First-principles data

MACE-MPA-0 (machine-learned potential) run on cubic BaMoO3 (remark: without LO-TO splitting) finished: ω_max(Γ) = 435 1/cm
PBEsol+D3(BJ) run on Al2As2GaP (space group No. 156) finished: theoretical band-gap energy = 1.19 eV
PET-OMat-S (machine-learned potential) run on Co3InMg2 (space group No. 65) finished: bulk elastic modulus = 99 GPa
PBEsol run on Sr2AlNbO6 (space group Fm-3m), +4.5% uniaxial strain along [111] (remark: doubtful: two programs disagree under PBEsol) finished: wavenumber of the lowest-lying optical phonon at the Brillouin zone centre (negative if imaginary) = -55.38 1/cm
HSE06 run on TaPSe (space group Immm) finished: formation enthalpy = -0.79 eV atom⁻¹
PBEsol run on F5NaORb2Zr (space group No. 107) (remark: without LO-TO splitting) finished: ω_max(Γ) = 768 1/cm
WC run on BCMn4 (space group No. 97) finished: DOS within ~0.2 eV of EF = 1.122 states/eV per atom
TM run on AlOSc3 (space group No. 65) finished: formation enthalpy = -1.46 eV atom⁻¹
HSE06 run on CaO2 (space group No. 63) finished: V/N = 14.2 Å³ per atom
HISS run on F6GeMn (space group No. 2) finished: electron effective mass = 0.57 m_e
r²SCAN run on ordered Si1.75Ge1.25P4 (space group No. 1) finished: V/N = 21.1 Å³ per atom
LDA (VWN) run on ordered BaSe0.5Te0.5 (space group No. 166), keeping the Pb2SeTe lattice finished: theoretical Eg^dir = 1.133 eV
HSE06 run on Al2As2InP (space group No. 8) finished: theoretical band-gap energy = 1.97 eV
r²SCAN run on Pb2Sn2HgTe5 (space group Cm) finished: wavenumber of the lowest-lying optical phonon at the Brillouin zone centre (negative if imaginary) = 13.36 1/cm
HSE06 run on Ni6WZn (space group No. 123), +2% (001) biaxial strain finished: wavenumber of the lowest-lying optical phonon at the Brillouin zone centre (negative if imaginary) = 122.6 1/cm
r²SCAN run on Cu2LiPtTi8 (space group No. 12) finished: DOS within ~0.4 eV of EF = 0.711 states/eV per atom, maximum zone-centre vibrational frequency of the computational cell = 468.0 1/cm, mixing energy relative to Ti4LiCu and Ti4PtCu in the Cmmm structure = -0.068 meV atom⁻¹
r2SCAN+D3(BJ)+SOC run on BeSeTe2Zn2 (space group No. 44) finished: V/N = 24.0 Å³ per atom
HSE06 run on CNZr3 (space group No. 148) finished: V/N = 14.8 Å³ per atom
HSE06 run on Ti2MoZn (space group Fm-3m) finished: theoretical band-gap energy = 0.00 eV
HSE06 run on SnSi7 (space group P3m1) (remark: doubtful) finished: theoretical Eg^dir = 0.608 eV
PBEsol run on InAl3P2Sb2 (space group P3m1) finished: Debye characteristic temperature from elastic data = 314.4 K
HISS run on Co2Ge2Lu (space group No. 139) finished: theoretical band-gap energy = 0.00 eV
SOGGA run on CGe2PbSi3Sn (space group No. 6) (remark: doubtful: the cell and its end members may not have kept one structure) finished: mixing energy relative to SnPbGe3Si3 and SnPbC3Si3 in the Pm structure = 67.83 meV atom⁻¹
HISS run on ordered Cd0.5Zn0.5S (space group No. 160), +4.5% [0001]/[11-20] shear strain finished: theoretical band-gap energy = 2.89 eV